Calculated properties

With HISS, we obtain for Sr substituting for W in WP2 (space group Cmc21) (1 in 12) a density of states within about 0.4 eV of the Fermi level of 0.152 states/eV per atom.
With HSE06, we obtain for a substitutional tantalum impurity at the titanium site (Ta$_\text{Ti}$) in tetragonal AuRuTi$_2$ (space group No. 123) (1 in 16) (remark: doubtful: the cells may differ in a second way, such as a distortion that only some of them made, so their differences needn't come from the stated change) a substitution energy of 0.31 eV.
Calculations on a neutral N vacancy in AcZn2PN4 (space group I-42m) (32-atom cell, from the pure elements) with r2SCAN yield a defect formation energy of 3.57 eV.
Calculations on a neutral gallium self-interstitial (Ga$_\text{i}$) in triclinic GaTi (space group No. 2) (32-atom cell) with HSE06 yield a density of states within about 0.4 eV of the Fermi level of 0.498 states/eV per atom.